## MoO2Br2 adsorbed on Mo(110) precovered with 10.7 H per nm², 1.12 nm² cell
rev-vdW-DF2 results
remark: it may split as it lands
shortest bond from adsorbate Mo to surface Mo: 2.49 Å
shortest bond from adsorbate Br to surface Mo: 2.69 Å
shortest bond from adsorbate O to surface Mo: 2.06 Å
longest Mo-Br bond length within the adsorbate: 2.81 Å
longest Mo-O bond length within the adsorbate: 2.12 Å